{"formula": "NaScS2", "sg": "R-3m", "xc": "r2SCAN+rVV10", "remark": "without LO-TO splitting", "ω_max(Γ) [cm^-1]": 348}
{"formula": "CsTl7(TeO3)4", "sg": "P1", "xc": "r2SCAN+rVV10", "net magnetization [μB/atom]": 0.00}
{"formula": "ilmenite-type TiSnO3", "sg": "R-3", "xc": "an independent-particle absorption spectrum (r2SCAN+rVV10, shifted to HSE06's gap)", "birefringence at a wavelength of 589 nm": 0.198, "refractive index n (λ = 589 nm)": 2.52, "calculated blueshift of the optical absorption onset from the electronic band gap [eV]": 0.48}
{"formula": "KNbSiO5", "sg": "P41", "xc": "r2SCAN", "mass density [g/cm3]": 3.32, "energy above the convex hull of competing phases [meV/atom]": 27, "cohesive energy per atom [eV atom⁻¹]": 6.14}
{"formula": "Mg2CuAl3", "sg": "R-3m", "xc": "r2SCAN", "calculated band gap [eV]": 0.00}
{"formula": "RbLaF4", "sg": "P2_1/m", "case": "temperature: 300", "xc": "Boltzmann equation in PET-MAD, on a structure that the potential relaxed and DFT didn't", "average κL at 300 K (MLIP, BTE) [W/m-K]": 1.67, "phonon thermal conductivity in the direction of highest conductivity at 300 K from Boltzmann transport calculations with an ML potential [W/m-K]": 2.13, "κL along the lowest-κ direction at 300 K (MLIP, BTE) [W/m-K]": 1.15, "κph anisotropy ratio (max/min, 300 K, MLFF + BTE)": 1.86, "κL,avg (300 K, isotopically pure, BTE, MLIP) [W/m-K]": 1.68, "mean relative phonon linewidth at 300 K (BTE, machine-learning potential) [%]": 4.9}
{"formula": "CsKTeSe2", "sg": "Cmc2_1", "xc": "r2SCAN", "cell volume per atom [Å³/atom]": 36.6}
{"formula": "Tc2Ga3Ge3", "sg": "P21/c", "xc": "PBEsol", "mass density [g/cm3]": 7.28, "total DOS at the Fermi energy [per eV per atom]": 0.33}
{"formula": "Ag3PS4 (silver thiophosphate)", "sg": "Pmn2_1", "xc": "a calculation of effective masses (r2SCAN on HSE06's structure, without spin-orbit coupling)", "average hole effective mass [m₀]": 0.97, "m*_DOS,e [m₀]": 0.24, "effective electron mass mn* in the direction of lowest mass [m₀]": 0.24, "heaviest principal electron mass [m₀]": 0.27, "CB to CB+1 separation ΔE at the CBM k-point [eV]": 1.10, "density of states effective mass of holes mdh [m₀]": 1.03}
{"formula": "Ni2H3AsO6", "sg": "Cm", "xc": "r2SCAN+rVV10", "maximum on-site magnetic moment [μ_B]": 1.65, "net magnetization [T]": 0.00, "energy gain of the FM state over the most stable alternative spin configuration [meV per magnetic atom]": -7}
{"formula": "BeSO4", "sg": "I-4", "xc": "HSE06", "calculated minimum direct band gap [eV]": 9.35}
{"formula": "3R-boron nitride", "case": "gap: HSE06, wavelength: 589, thickness: 500", "xc": "r2SCAN with independent particles and HSE06's gap, where absorption reaches 1 per μm", "remark": "by direct transitions alone, 0.55 eV above the indirect gap", "photon energy at which the absorption coefficient reaches 1 μm⁻¹ [eV]": 6.10}